DFT results

At the r2SCAN level, Nb6PbSi (space group F4132) shows an enthalpy of formation of -0.21 eV atom⁻¹.
According to r²SCAN+rVV10, NaYZn2Te4 (space group P-3m1) has an enthalpy of formation of -1.00 eV atom⁻¹.
According to r2SCAN, ordered IrGe0.25Si0.75 (space group Pm) has an enthalpy of formation of -0.62 eV atom⁻¹.
At the r²SCAN+rVV10 level, BiScS3 (space group P21/m) shows an enthalpy of formation of -1.28 eV atom⁻¹.
At the r2SCAN level, Ag2ZnGeTe4 (space group I-4) shows an enthalpy of formation of -0.22 eV atom⁻¹.
According to r2SCAN, barium perrhenate (space group I-4) has an enthalpy of formation of -2.18 eV atom⁻¹.
At the r²SCAN+D4 level, YCI (space group P21/c) shows an enthalpy of formation of -1.04 eV atom⁻¹.
At the r²SCAN+rVV10 level, (NO2)B2F7 (space group C2) shows an enthalpy of formation of -2.25 eV atom⁻¹.
At the r2SCAN level, KV3O6(SeO3)2 (space group Cm) shows an enthalpy of formation of -1.88 eV atom⁻¹.
According to r²SCAN+rVV10, RbNa2CoV2O8 (space group P-3m1) has an enthalpy of formation of -2.26 eV atom⁻¹.
At the r2SCAN level, Pt4ZnSi3 (space group Pm) shows an enthalpy of formation of -0.70 eV atom⁻¹.
According to r²SCANh, Ru2SiO4 (space group Fd-3m) has an enthalpy of formation of -1.36 eV atom⁻¹.
According to r²SCANh, LiBa2Bi (space group Fm-3m) has an enthalpy of formation of -0.67 eV atom⁻¹.
According to r²SCAN+rVV10, CsLaIn4I8 (space group P1) has an enthalpy of formation of -1.03 eV atom⁻¹.
According to optB86b-vdW, Tl2In (space group Immm) has an enthalpy of formation of 0.02 eV atom⁻¹.
According to revTPSS, Sc4ZrAu5 (space group C2/m) has an enthalpy of formation of -0.70 eV atom⁻¹.
At the r2SCAN level, chromium sesquisulfide (space group R-3c) shows an enthalpy of formation of -1.05 eV atom⁻¹. Experimentally, Cr2S3 (phase not stated) has a formation enthalpy of -432.3 kJ/mol (298.15 K).
At the r²SCAN+D4 level, BiSbS3 (space group C2/m) shows an enthalpy of formation of -0.34 eV atom⁻¹.
According to r²SCAN+rVV10, AuSbTe (space group C2/c) has an enthalpy of formation of -0.12 eV atom⁻¹.
At the r2SCAN level, BaCeN2 (space group Cm) shows an enthalpy of formation of -1.24 eV atom⁻¹.
According to r²SCAN+rVV10, Pd2HfS6 (space group P-3m1) has an enthalpy of formation of -0.76 eV atom⁻¹.
At the r²SCAN+U level, Cu2NiSnO4 (space group P2/m) shows an enthalpy of formation of -1.24 eV atom⁻¹.
According to r²SCAN+rVV10, In2SnTe3 (space group I4/mmm) has an enthalpy of formation of -0.34 eV atom⁻¹.
At the r2SCAN level, ZrNi2B2C (space group P4/nmm) shows an enthalpy of formation of -0.50 eV atom⁻¹.
According to r2SCAN, TiVC2 (space group P-3m1) has an enthalpy of formation of -0.75 eV atom⁻¹.
At the r²SCAN+rVV10 level, Zr2Se3 (space group C2/m) shows an enthalpy of formation of -1.59 eV atom⁻¹.
According to r2SCAN, half-Heusler VCoSn (space group F-43m) has an enthalpy of formation of -0.09 eV atom⁻¹.
At the r²SCAN+rVV10 level, Cu2HgSnSe4 (space group P-421m) shows an enthalpy of formation of -0.30 eV atom⁻¹.
At the r2SCAN level, iridium diphosphide (space group P21/c) shows an enthalpy of formation of -0.83 eV atom⁻¹.
According to r²SCAN+rVV10, In4Sb3As (space group P-43m) has an enthalpy of formation of -0.23 eV atom⁻¹.
At the r²SCAN+rVV10 level, LiPo4Te3 (space group Pm-3m) shows an enthalpy of formation of -0.20 eV atom⁻¹.
According to r2SCAN, Nb3Mo (space group Fm-3m) has an enthalpy of formation of -0.06 eV atom⁻¹.